First-principles data

* hafnium diboride in P6/mmm, vacancy-mediated migration of Zr, on Hf's site, paired with a vacancy of Hf: PBEsol on r2SCAN geometries (remark: not checked against measurements; activation energies built on it missed their lab check) migration energy in the (001) plane 6.73 eV, upper bound on the migration barrier for three-dimensional diffusion 9.27 eV, highest saddle-point energy for solute jumps, relative to the most stable solute–vacancy pair 6.67 eV
* diffusion of the pair of substitutional S and a vacancy on Ni sites along the (111) twin boundary in MnP-type NiSi: RPBE (remark: not checked against measurements; a lower path may exist) energy barrier to migration along [1-10] 2.24 eV, E_m (in-plane, ⊥ [1-10]) 2.24 eV, lowest-direction migration energy relative to bulk 0.40 eV, migration barrier in the easiest direction minus the bulk's, plus the segregation energy -0.69 eV
* Mo2N in I41/amd, Os migration by the interstitial mechanism: r2SCAN (remark: not checked against measurements; the host's order may not be its lowest; the perfect host can distort, which makes this less sure; the ideal crystal is unstable in this method; a lower, disordered structure isn't counted) barrier to long-range 3D migration 1.14 eV, formation energy of the highest transition state for Os migration, referenced to bulk Os 7.33 eV
* diffusion of the N self-interstitial along the Σ17 (410)[001] symmetric tilt grain boundary in rock-salt TiN: r2SCAN (remark: not checked against measurements; may depend on the cell's width) energy barrier to migration along [1-40] 3.59 eV, lowest-direction migration energy relative to bulk 0.25 eV, migration barrier in the easiest direction minus the bulk's, plus the segregation energy -4.49 eV